| crystal | symmetry | system | functional | remark | result |
|---|---|---|---|---|---|
| Ga3AlPN2As | Pm | - | r²SCAN0 | doubtful: it includes the strain energy of another functional's geometry | energy of mixing ΔE_mix (reference states: Ga₃AlP₃As and Ga₃AlN₃As, both in space group Pm) 23.75 meV/atom |
| Pb₂Sn₈Se₅Te₅ | No. 1 | As atom occupying a Te lattice site (AsTe) (site 2 of 5), 1 in 10 | HSE06 | - | theoretical HOMO-LUMO energy gap ΔE_HL 0.000 eV |
| FeCoPt₂O₆ | No. 65 | - | r²SCAN | - | magnetic moment 0.5 μ_B/atom |
| Ni2In3 | P-3m1 | Sc substituting for Ni, 16.7% Sc | BEEF-vdW | - | DOS within ~0.4 eV of E_F 0.458 states/eV per atom |
| BeAg₂SnTe₄ | No. 121 | (100) surface, 6.1 Å film | r²SCAN | - | surface formation energy 0.4 J/m² |
| Fe2CoPt | I-4m2 | neutral Fe-on-Pt antisite, 36-atom cell | PBEsol | - | DOS within ~0.4 eV of E_F 1.095 states/eV per atom; spin polarization around the Fermi energy -35.99 %; largest on-site spin moment 2.732 Bohr magnetons |
| Ti₂Mo₂Rh | No. 139 | - | r²SCAN | - | DOS within ~0.2 eV of E_F 0.402 states/eV per atom |
| Y₃AgCu₂ | No. 123 | (110) surface, 9.8 Å film | LDA | - | DOS within ~0.2 eV of E_F 0.831 states/eV per atom |
| MnCo₅Al₄ | No. 123 | neutral vacant Co site (VCo) (site 1 of 3), 40-atom cell | r²SCAN | - | average outward relaxation of the first-neighbor shell around the defect -0.023 Å; maximum host-atom displacement Δr_max 0.030 Å |
| Sc₄PtAu₂Zn | No. 166 | - | PET-OMat-S (machine-learned potential) | - | lowest zone-center optical phonon frequency (negative if imaginary) 28.29 cm-1 |
| NaNpCO₅ | No. 31 | - | BEEF-vdW | - | largest on-site spin moment 2.131 Bohr magnetons |
| SrIrNiSb₂ | - | (100)-oriented film, about 11 Å thick (on the ordered crystal's own axes), with Co for the outermost Ir | PBEsol | - | theoretical energy band gap 0.0 eV |